- tetragonal nickel tantalate (NiTa2O6) in P4_2/mnm, (100) slab, slab thickness = 4.7 Å: PBEsol surface energy 1.2 J/m2
- triclinic ordered MgGeP0.5As1.5 in P1: r2SCAN theoretical energy gap 1.4 eV
- Ti6Ir7Al16 in Fm-3m, Hg substituting for Al (13-fold site), 1 in 16: optB88-vdW DOS near EF (about ±0.4 eV) 0.568 states/eV per atom
- tetragonal SnVO4 in I4_1md: GAM total magnetic moment per atom 0.2 μB/atom